{"compound": "CaAl2HfO6", "space_group": "Pmma", "system": "Pmma order with 67% unlike pairs", "method": "DFT (PBEsol)", "calculated energy gap [eV]": 4.12}
{"compound": "YOI", "space_group": "P4/nmm", "method": "GW (G0W0@PBE)", "calculated energy gap [eV]": 5.03}
{"compound": "TaTiRu2Co2", "space_group": "Imm2", "system": "-1.5% biaxial strain in the (010) plane", "method": "DFT-LDA", "calculated energy gap [eV]": 0.00}
{"compound": "MoSe2 (molybdenum(IV) selenide)", "system": "2D form, -1% biaxial strain in its plane", "method": "r²SCAN+rVV10", "calculated energy gap [eV]": 1.70}
{"compound": "TiZr2O6", "space_group": "Immm", "system": "at 1.5 GPa", "method": "DFT-LDA", "calculated energy gap [eV]": 1.65}
{"compound": "h-BN", "space_group": "P63/mmc", "system": "+3.6% uniaxial strain along [1-100], other dimensions held", "method": "r²SCAN+rVV10", "calculated energy gap [eV]": 3.91, "experimental value": "unstrained BN (hexagonal, P63/mmc): band gap 6.4 eV (approximate)"}
{"compound": "MgZnSi2As4", "space_group": "I-4", "system": "-3.6% uniaxial strain along [110]", "method": "HSE06@PBE", "calculated energy gap [eV]": 1.75}
{"compound": "Zr2CB", "space_group": "P4/mmm", "method": "revPBE", "calculated energy gap [eV]": 0.00}
{"compound": "CuZr", "space_group": "Cm", "system": "-1.2% biaxial strain in the (100) plane", "method": "DFT (PBE)", "calculated energy gap [eV]": 0.00}
{"compound": "RhCuAl2", "space_group": "P4/mmm", "system": "+2% biaxial strain in the (001) plane, other dimensions held", "method": "DFT (PBEsol)", "calculated energy gap [eV]": 0.00}
{"compound": "Sn3GeO4", "space_group": "Cm", "system": "at 1 GPa", "method": "DFT-LDA", "calculated energy gap [eV]": 1.25}
{"compound": "W2S3Se", "space_group": "P3m1", "system": "-1.2% biaxial strain in the (0001) plane", "method": "PBE+D3(BJ)", "calculated energy gap [eV]": 0.85}